1. Ni2PdGe2 (space group P4/nmm), (001) surface: the study of adsorption in HSE06+D4 (starting from r2SCAN's structures) HSE06-D4 adsorption energy of CO -0.18 eV